First-principles data

Crystal  System  Method  Remark  Full width at half maximum of the emission band at 0 K for hole capture at charge +2 [eV]
m-hafnium oxide  Mo(i) defect, N↑ − N↓ equivalent to 1 μB at q = +3 and 2 μB at q = +2, higher-lying local minimum at q = +2  HISS  a lower electronic state was found; the host also self-traps holes; such values missed their lab check  0.44